Calculated properties

| Formula | Space group | System | Functional | Result | observed |
|---|---|---|---|---|---|
| Al₂Be₂Sm₄O₁₁ | #5 | - | r²SCAN | compression modulus 179 GPa | - |
| wurtzite BeSe | - | start: r²SCAN | G0W0@r²SCAN | lowest direct QP gap from one-shot GW starting from r2SCAN 5.72 eV; minimum direct gap minus fundamental gap from G0W0 on top of r2SCAN 0.89 eV | BeSe (zincblende, F-43m): smallest direct gap = 5.5 eV (direct gap at zone centre) |